compound; space group; system; observed; functional; remark; result
H-Ge(111) surface with each top Ge atom singly terminated; -; etch step (*Ge)Ge(OH)3 + HF(g) → *GeH + GeF(OH)3(g) (HF breaking the last Ge-Ge back bond), 1.25 nm² surface cell; -; rev-vdW-DF2//r²SCAN+rVV10; r2SCAN+rVV10 missed its lab check on barriers; "activation energy Ea with respect to the adsorbed reactant state 1.89 eV; saddle-point energy relative to the separated-reactant asymptote 1.30 eV; backward activation energy Ea,b (adsorbed products as reference) 1.32 eV"
scandium-doped HfO2, monoclinic P21/c polymorph, 6.25% cation-site substitution, 1.56% of O sites vacant as compensation; -; epitaxially strained to the (001) plane of the polar phase at +2% biaxial strain, in its own lowest-energy orientation, single Hf30Sc2O63 SQS; -; HSE06 on r²SCAN+rVV10 geometries; not checked against measurements; energy referenced to the polar Pca21 film -95.1 meV per formula unit
7 at.% F-doped silica glass (SiOF) modeled as Si36F8O68; -; reaction Si-O + H2S → Si-SH + H-O of one molecule with one Si-O bond, at one 1.59 Å bond picked as typical, with the attacked Si bonded to 1 F and 3 O, and the leaving O to 2 Si at an angle of 153° to the bond; -; rev-vdW-DF2 on r²SCAN+rVV10 geometries; "not checked against measurements; the glass is a bond-switching model"; ΔE(free molecule + empty glass → pre-reaction complex) -0.25 eV
4H-silicon carbide; -; S_{C}–B_{Si}, 4H polytype, charge 0, spin 1/2, on the hexagonal site of C and the hexagonal site of Si, about Cs symmetry, nucleus: Si with 4 C at 1.88 to 1.89 Å, 3.1 Å from the atom with the most spin, mean of 2 alike; -; PBEsol on HSE06 geometries; "the cell is far too small for this state; sensitive to the k-mesh; rough, as it's sensitive to the k-mesh; the isotropic part lacks core polarization"; "A_iso(²⁹Si) -25.8 MHz; axial spin-dipolar term b of the ²⁹Si A-tensor (A∥ = a_iso + 2b) -1.34 MHz"
reaction Ru(hfac)2(CO)2* → Ru(CF3C(O)CC(CF3)O)(hfac)(CO)2* + H* on Ru(0001) precovered with 3.8 CO per nm²; -; 1.59 nm² cell, hfac: hexafluoroacetylacetonate; -; rev-vdW-DF2; the barrier may be too high, as the path starts above the reactants' lowest state; "transition-state C–H bond length for the bond being broken 1.68 Å; abs(ν_imag) at the TS, rigid slab 910 1/cm; net charge on the adsorbate at the saddle point (Bader partitioning) -1.81 e; ΔE_ZPE‡ for the forward reaction -0.19 eV"
breakdown of Hf(NH2)F already adsorbed on Hf/N-terminated HfN(100) into HfF* and NH2*; -; -; -; RPBE//rev-vdW-DF2; -; barrier height from the adsorbed reactant to the transition state 1.53 eV
gas-phase ion-pair formation e⁻ + MoCl3(NCMe) → MoCl3⁻ + MeCN⁺ + e⁻; -; NCMe: acetonitrile; -; CCSD(T)//ωB97X-D3(BJ); not checked against measurements; 0 K thermochemical limit for the reaction 10.41 eV
wurtzite AlN; P63mc; B on Al's site next to Ca on Al's site, charge 0, Cs symmetry, local vibrational mode: the 2nd highest of 2; -; r²SCAN; may lie within the host's longitudinal optical band; isotopic shift Δν in the harmonic approximation (¹⁰B relative to ¹¹B at the B atom of the defect) 23.6 1/cm
Ir; Fm-3m; F off-centre on a vacant Ir site, 108-site supercell; -; r²SCAN; not checked against measurements; energetic preference for this site over interstitial F (any removed host atom referenced to the bulk) 2.32 eV
PH3 adsorbed on bare amorphous Al2O3; -; coverage 0.90 per nm², intact; -; r²SCAN+rVV10; one small patch, and a learned potential made the glass; "shortest interfacial P-Al bond, adsorbate P to substrate Al 2.58 Å; largest change in phosphorus-hydrogen bond length on adsorption -0.014 Å"
gallium nitride (GaN); P63mc; recoiling N atom, B4 (wurtzite) structure, knock-on atom with 4 bonds to Ga, 192-atom box at 0 K, knock-on direction [-1 0.57 0.43 0.55], 33° from aiming at a first neighbour, Ga atom at forward distance 1.6 Å and lateral offset 1.1 Å; -; r²SCAN molecular dynamics; "not checked against measurements; from the kinematics of one head-on collision with a free atom"; "minimum hydrogen ion kinetic energy to reach the recoil threshold for any stable defect 65.5 eV; minimum helium ion kinetic energy to reach the recoil threshold for any stable defect 23.7 eV; minimum boron ion kinetic energy to reach the recoil threshold for any stable defect 16.7 eV; minimum fluorine ion kinetic energy to reach the recoil threshold for any stable defect 16.8 eV; minimum argon ion kinetic energy to reach the recoil threshold for any stable defect 21.3 eV; minimum arsenic ion kinetic energy to reach the recoil threshold for any stable defect 30.9 eV"
the reaction Ti(N(CH3)2)3(Cp)* → Ti(N(CH3)2)3* + (Cp)* on Si-terminated C54-TiSi2(111) precovered with 4.4 I per nm²; -; 1.82 nm² cell; -; optB88-vdW//rev-vdW-DF2; "the same calculation in rev-vdW-DF2 missed its lab check on clean surfaces' barriers; the layer rearranges into a higher form than its reference, and a lower one may exist; only an estimate, as no saddle converged"; "barrier height from the adsorbed reactant to the transition state 1.39 eV; apparent activation energy relative to the gas-phase reactant 0.57 eV"
gaseous GeH2(NCMe); -; name: (acetonitrile)dihydridogermanium; -; binary-encounter-Bethe (BEB) theory on Hartree-Fock orbitals with an ωB97M-V threshold; this method missed its lab check; maximum total electron-impact ionization cross section 11.0 Å²
low-cristobalite SiO2(101) with 4.9 single silanol groups per square nanometre; -; "reaction O-VO(OiPr)2* + H2O → O-VO(OH)(OiPr)* + iPrOH (co-reactant's ligand exchange; following O-H* + VO(OiPr)3 → O-VO(OiPr)2* + iPrOH; the grafted V is bonded to one O of the surface), 1.63 nm² surface cell"; -; r²SCAN+rVV10; the reference surface relaxed to a lower form; "transition-state interatomic distance of the V–O bond made in the reaction 2.03 Å; distance between H and O at the transition state, the shorter of two bonds the reaction forms 1.14 Å; distance between H and O at the transition state, the longer of two bonds the reaction forms 1.44 Å; R(O-H) in the transition-state geometry, shorter of the two bonds broken 1.04 Å; TS bond length of the longer of the two O–H bonds that are cleaved 1.27 Å; d(V–O) at the TS (bond cleaved) 2.04 Å"
a-In–Ga–Zn–O with cation ratio In:Ga:Zn = 1:3:6; -; O atom (neighbours Zn at 1.92 Å (which has 4 O), Ga at 1.94 Å (5 O), Zn at 1.96 Å (4 O), Zn at 2.09 Å (4 O)), defect-free quenched configuration #7; -; HSE06 ΔSCF on r²SCAN geometries; "not checked against measurements; a learned potential made the glass"; ΔBE(O 1s) relative to the O mean in the defect-free film -0.56 eV
a-In–Ga–Zn–O with cation ratio In:Ga:Zn = 1:4:1; -; "O atom (bonded to 2 Ga and 1 Zn; 3.57 Å from the defect) at an O vacancy (charge +2; the missing O was bonded to 1 In, 2 Ga and 1 Zn; nearest metals Ga at 1.9 Å, Zn at 2.2 Å, In at 2.3 Å, Ga at 2.4 Å and Ga at 3.5 Å)"; -; r²SCAN; "not checked against measurements; a learned potential made the glass; includes a lasting rearrangement of the glass; without the cell's charged background, about 0.2 eV higher per unit of positive charge; with the core hole its sign may differ"; "O 1s binding energy shift in the initial-state approximation, relative to the O mean in the pristine film -0.42 eV; O 1s BE shift (initial state only, same atom, defective minus pristine) 0.10 eV"
monoclinic gallium oxide; -; Rh_{Ga}, charge +2, spin 1, on the Ga site with 6 O at a mean 2.00 Å, about Cs symmetry, nucleus: O with 3 Ga at 1.92 to 2.10 Å and 1 Rh at 2.01 Å, 2.01 Å from the atom with the most spin, mean of 2 alike; -; r²SCAN on HSE06 geometries; -; "¹⁷O CQ -3.66 MHz; N↑ − N↓ in the atom's Voronoi cell 0.019 electrons"
zinc telluride (ZnTe); -; Co_{Zn}, net spin moment: 3 μB for charge 0, 2 μB for charge -1; -; HISS; such values missed their lab check; "vertical transition energy for radiative electron capture, initial charge state 0 0.74 eV; vertical excitation energy from the defect level to the CBM, initial charge state -1 1.06 eV; photon energy of vertical emission on hole capture at charge -1, if radiative 1.56 eV; E_abs for hole photoemission to the valence band from q = 0 (vertical) 1.88 eV"
gas-phase protolysis WH2Cp2 + HBr → WHCp2Br + H2; -; -; -; r²SCAN-D4//ωB97X-D3(BJ); the same calculation in ωB97M-V missed its lab check on activation energies; singlet TS enthalpy relative to isolated reactants (T = 298 K) 85.6 kJ mol⁻¹
monoclinic (P21/c) ZrO2 with Nd on 6.25% of the cation sites and compensating vacancies on 1.56% of the O sites; -; clamped to the polar phase's (001) plane at -2% biaxial strain, in its own lowest orientation, one quasi-random Zr30Nd2O63 cell; -; r²SCAN+rVV10; -; "mean net Bader charge of Nd 2.19 e; mean net Bader charge of Zr 2.67 e; mean net Bader charge of O -1.34 e"
gaseous TiCl3(OMe); -; name: trichloro(methoxo)titanium; -; binary-encounter-Bethe (BEB) theory on G0W0 levels//ωB97X-D3(BJ); not checked against measurements; "Maxwellian electron-impact ionization rate coefficient at Te = 2 eV 2.9e-16 m³/s; Maxwellian electron-impact ionization rate coefficient at Te = 3 eV 3e-15 m³/s; Maxwellian electron-impact ionization rate coefficient at Te = 5 eV 2.2e-14 m³/s; Maxwellian electron-impact ionization rate coefficient at Te = 10 eV 1.2e-13 m³/s"
amorphous indium-gallium oxide (2:1 In:Ga); -; "14 O atoms (those within 4 Å of the defect) at an O vacancy (charge 0; the missing O was bonded to 1 In and 2 Ga; nearest metals In at 1.5 Å, Ga at 1.9 Å, In at 3.2 Å, Ga at 3.2 Å and Ga at 3.4 Å)"; -; r²SCAN; "not checked against measurements; a learned potential made the glass; includes a lasting rearrangement of the glass"; initial-state contribution to the mean oxygen 1s binding-energy shift from the same atoms in the absence of the defect -0.08 eV
aqueous [GeF(OH)3(H2O)] + 2 e⁻ ⇌ [GeOF(OH)]²⁻ + 2 H2O; -; -; -; r²SCAN-D4/SMD//B3LYP-D4 with no outer waters and a literature proton hydration energy; "the same calculation in ωB97M-V/SMD missed its lab check; the method's mean absolute error on like measurements is 0.26 V"; standard reduction potential on the SHE scale -1.21 V
β-Si3N4(0001) with 6.0 NH2/nm² and 6.0 NH/nm²; -; "band of the rock of NH2 bonded to Si (mixed with the Si-N stretch of NH bonded to Hf and Si; the lower in wavenumber of 2 such; one mode per cell) at the reacting site after the step N-H* + HfCp(NMe2)3 → N-Hf(C5H5)(NMe2)2* + HNMe2, cell area 1.5 nm²"; -; r²SCAN+rVV10; "not checked against measurements; the product may have lower forms"; per-cell infrared absorption intensity for light polarized normal to the surface 89 km/mol
monoclinic HfO2; P21/c; N on O's site next to Zr on Hf's site, charge +2, spin 1/2, on the O site with 3 Hf at a mean 2.08 Å, about C1 symmetry, nucleus: Zr with 6 O at 2.04 to 2.28 Å and 1 N at 2.15 Å, part of the defect, 2.15 Å from the atom with the most spin; -; r²SCAN on HSE06 geometries; "the isotropic part is numerically unsure by about 3 MHz; the isotropic part lacks core polarization; in a test radical the isotropic part was over 25% off the all-electron value"; a_iso(⁹¹Zr) 4.69 MHz
AlH3(N(CH3)3)* → AlH2(N(CH3)3)* + H* on Rh(111) precovered with 11.9 Al per nm²; -; surface cell area 1.01 nm²; -; r²SCAN+rVV10//rev-vdW-DF2; "the same calculation in rev-vdW-DF2 missed its lab check on clean surfaces' barriers; the barrier may be too high, as the path starts above the reactants' lowest state; the surface itself rearranges; the layer rearranges into a higher form than its reference, and a lower one may exist; the search may have missed a lower arrangement of the layer; the slab's lower magnetic state isn't used"; "barrier height from the adsorbed reactant to the transition state 0.08 eV; apparent activation energy relative to the gas-phase reactant -2.03 eV; ETS(covered) − ETS(clean), both relative to the gas phase 2.57 eV"
zinc-blende ZnS; F-43m; B migration by the interstitial mechanism, path: the lowest for long-range travel, charge +3; -; r²SCAN; not checked against measurements; migration barrier Em 1.17 eV
nickel (Ni); Fm-3m; (401) surface, vicinal to (100), no surface reconstruction; Ni (Fm-3m): mean surface energy 2.28 J/m² (solid-vapor surface); GGA-PBEsol; not checked against measurements; surface energy σ 2.81 J m⁻²
polar o-ZrO2 with 6.25% of the cations replaced by Ga and 1.56% of the O sites left vacant as compensation; -; (001) epitaxial film, biaxial strain of -3%, alloy modelled by one Zr30Ga2O63 SQS, spatially uniform switching by oxygen transit through the metal planes, via Pbcm; -; r²SCAN; not checked against measurements; "switching barrier Eb 98.5 meV per formula unit; reaction energy of polarization switching, E_final − E_initial, without dopant rearrangement 12.7 meV per formula unit; switched charge density along c divided by two (Ps) 69.7 μC/cm²"
vanadium nitride (VN); P-6m2; vacancy-mediated migration of Pd, substitutional on the N site, paired with a N vacancy, chemical potentials limited by the elemental phases or spontaneous vacancy formation, competing compounds neglected; -; RPBE on r²SCAN geometries; "the same calculation in r2SCAN missed its lab check; an upper bound; diffusion in real samples may be far faster"; "diffusion activation energy at the equilibrium vacancy concentration under V-rich conditions 3.14 eV; diffusion activation energy at the equilibrium vacancy concentration under N-rich conditions 5.09 eV"
tetragonal HfO2:Si,Sn (P42/nmc, 6.25% Si and 6.25% Sn relative to all cations); -; fully relaxed Hf28Si2Sn2O64 supercell, one special quasi-random structure; -; r²SCAN+rVV10; "not checked against measurements; the tetragonal cell is distorted, and is tetragonal only on average"; average high-frequency dielectric constant ε∞ 4.61
orthorhombic antimony trisulfide; -; Bi_{S}, substituting at Wyckoff site 4c with 3 Sb around it at a mean 2.75 Å, best-case growth environment for doping, Bi at -0.34 eV and S at -0.53 eV versus their elemental reservoirs; -; r²SCAN+rVV10 with HSE06 band edges; "an unsure finite-size correction; not checked against measurements"; formation energy (charge +7, Fermi level at VBM) -1.99 eV